Simulation summary

At the GGA-PBEsol level, Mn_{Ir} in LaTa2Ir2 (#139) (1 out of 10) shows a mean density of states in a window of roughly ±0.4 eV centred on EF of 0.621 states/eV per atom. At the HISS level, neutral Vac_{Pd} (site 3 of 5) in ZrPd14Au (#123) (simulation box of 32 atoms) shows a mean density of states in a window of roughly ±0.4 eV centred on EF of 0.739 states/eV per atom. At the SOGGA level, Mg_{Sc} in Sc3RhGa3Si2 (#157) (1 out of 9) shows a mean density of states in a window of roughly ±0.4 eV centred on EF of 0.314 states/eV per atom. At the r²SCAN+SOC level, Te_{I} (5-fold site) in Ba4PoI4 (#12) (1 out of 12) shows a mean density of states in a window of roughly ±0.4 eV centred on EF of 0.445 states/eV per atom. According to HSE, neutral Zr_{i} in MgZr3C2 (#194) (simulation box of 36 atoms) has a mean density of states in a window of roughly ±0.4 eV centred on EF of 0.356 states/eV per atom. At the LDA level, Cu_{Al} in B2 NiAl (#221) (1 out of 16) shows a mean density of states in a window of roughly ±0.4 eV centred on EF of 0.445 states/eV per atom. At the WC level, CsCl-type PdAl shows a mean density of states in a window of roughly ±0.4 eV centred on EF of 0.320 states/eV per atom. At the r²SCAN+SOC level, a neutral Sc-on-Sr antisite (site 2 of 2) in Sr3ScIn12 (P4/mmm) (32-atom cell) shows a mean density of states in a window of roughly ±0.4 eV centred on EF of 0.496 states/eV per atom. According to HISS, a neutral H interstitial in CaRh3Ga2 (P6/mmm) (36-atom cell) has a mean density of states in a window of roughly ±0.4 eV centred on EF of 0.349 states/eV per atom. At the LDA level, HfPd2P2 (#164) shows a mean density of states in a window of roughly ±0.4 eV centred on EF of 0.550 states/eV per atom. According to r²SCAN, a neutral B interstitial in FeAl2B2 (P4/mbm) (40-atom cell) has a mean density of states in a window of roughly ±0.4 eV centred on EF of 0.220 states/eV per atom, a spin polarisation in the vicinity of the Fermi level of 7.28 %, a total magnetization of the cell of 4.128 μ_B and a maximum local spin moment of 0.908 μ_B. At the r²SCAN level, Cu_{Zn} (site 2 of 3) in Ba2Zn4AlSn3 (#21) (1 out of 12) shows a mean density of states in a window of roughly ±0.4 eV centred on EF of 0.301 states/eV per atom.